Simulation summary

With GGA-PBEsol, we obtain for HfCoGe₂Si₂ [R3m] a resistivity times mean free path, ρλ (in the basal plane) of 21.01 10⁻¹⁶ Ω m², a resistivity times mean free path, ρλ (along c) of 15.96 10⁻¹⁶ Ω m², a Poisson's ratio (Hill average) of 0.281, a longitudinal speed of sound in a polycrystal of 5.528 km/s, a transverse speed of sound in a polycrystal of 3.053 km/s and an elastic Debye temperature of 403.0 K.
Calculations on PdNiSn₂ [P4/mmm] with r²SCAN yield a resistivity times mean free path, ρλ (in the basal plane) of 10.17 10⁻¹⁶ Ω m² and a resistivity times mean free path, ρλ (along c) of 9.154 10⁻¹⁶ Ω m².
With r²SCAN, we obtain for RuPtAl₂ [P4/mmm] a resistivity times mean free path, ρλ (in the basal plane) of 21.64 10⁻¹⁶ Ω m² and a resistivity times mean free path, ρλ (along c) of 18.09 10⁻¹⁶ Ω m².
With GGA-PBEsol, we obtain for ZrAgAl₂ [P4/mmm] (in the ZrCuAl₂ lattice) a resistivity times mean free path, ρλ (in the basal plane) of 15.80 10⁻¹⁶ Ω m² and a resistivity times mean free path, ρλ (along c) of 10.55 10⁻¹⁶ Ω m².
Calculations on CuAg [P6̄m2] (in the PdAg lattice) with GGA-PBEsol yield a resistivity times mean free path, ρλ (in the basal plane) of 7.484 10⁻¹⁶ Ω m² and a resistivity times mean free path, ρλ (along c) of 8.914 10⁻¹⁶ Ω m².
Calculations on GaWCN [P3m1] with r²SCAN yield a resistivity times mean free path, ρλ (in the basal plane) of 21.38 10⁻¹⁶ Ω m² and a resistivity times mean free path, ρλ (along c) of 24.64 10⁻¹⁶ Ω m².
Calculations on Hf₂Mo [I4/mmm] (in the Nb₂Mo lattice) with GGA-PBEsol yield a resistivity times mean free path, ρλ (in the basal plane) of 5.437 10⁻¹⁶ Ω m² and a resistivity times mean free path, ρλ (along c) of 8.172 10⁻¹⁶ Ω m².
Calculations on HfTiN [P3m1] with r²SCAN yield a resistivity times mean free path, ρλ (in the basal plane) of 11.37 10⁻¹⁶ Ω m² and a resistivity times mean free path, ρλ (along c) of 9.799 10⁻¹⁶ Ω m².
With r²SCAN, we obtain for NbRhAu [I4mm] a resistivity times mean free path, ρλ (in the basal plane) of 13.49 10⁻¹⁶ Ω m² and a resistivity times mean free path, ρλ (along c) of 12.95 10⁻¹⁶ Ω m².
With GGA-PBEsol, we obtain for Zn2Ag2Al [I4/mmm] a resistivity times mean free path, ρλ (in the basal plane) of 7.732 10⁻¹⁶ Ω m², a resistivity times mean free path, ρλ (along c) of 10.14 10⁻¹⁶ Ω m², a Poisson's ratio (Hill average) of 0.371, a longitudinal speed of sound in a polycrystal of 4.187 km/s, a transverse speed of sound in a polycrystal of 1.897 km/s and an elastic Debye temperature of 255.2 K.
Calculations on TaNiP [P6₃/mmc] (in the HfNiP lattice) with r²SCAN (remark: doubtful: two programs disagree under PBEsol) yield a resistivity times mean free path, ρλ (in the basal plane) of 41.91 10⁻¹⁶ Ω m².
With r²SCAN, we obtain for RuPt₂Li [P4/mmm] (in the RuPt₂Au lattice) a resistivity times mean free path, ρλ (in the basal plane) of 5.454 10⁻¹⁶ Ω m² and a resistivity times mean free path, ρλ (along c) of 24.41 10⁻¹⁶ Ω m².